DFT results

Q: What does PBE+U give for Eu₃Si₆N₄O₉ (space group P3)?
A: The net magnetic moment μ is 0.95 μ_B/atom.

Task: estimate the PBEsol result for Ni5Cu7 (space group Cmmm).
Answer: unit cell dimension a 4.979 Å, unit-cell parameter b 14.91 Å, lattice parameter c 3.510 Å, density 9.408 g cm⁻³ and average nearest-neighbor distance 2.465 Å